At the DFT-LDA level, a neutral vacancy on the In sublattice (site 5 of 7) in AsIn7N6 in P1, no. 1 (28 atoms per supercell, pure elements as reference) (remark: doubtful: it includes the strain energy of another functional's geometry) shows a formation energy E_f of 3.14 eV. According to GGA-PBEsol, a cubic potassium hexafluorogermanate(110) slab (8.7 Å thick film) has a surface formation energy of 0.16 J m-2.